Computed values

crystal  symmetry  system  theory  strain perpendicular to the (0001) plane [%]
ordered MgS0.5Te0.5  R3m, #160  (0001) biaxial strain, ε = +3%  r2SCAN  -2.083
In4AlAs3Sb2  R3m  -1.5% biaxial strain in the (0001) plane  r2SCAN  0.868
SnSi2  P3m1, #156  (0001) biaxial strain, ε = +3.6%  r2SCAN  -1.437
niobium disulfide  R-3m, #166  (0001) biaxial strain, ε = -1%  r²SCAN+D3(BJ)  0.394
B2AsSb  R3m, #160  (0001) biaxial strain, ε = +1.6%  r2SCAN  -0.379
hexagonal diamond tin  P6_3/mmc, #194  (0001) biaxial strain, ε = -0.5%  r2SCAN  0.214
NaScAg2Cl6  R3, #146  (0001) biaxial strain, ε = -0.75%  r2SCAN  0.980
InGaO3  R3c, #161  (0001) biaxial strain, ε = -0.75%  r2SCAN  0.650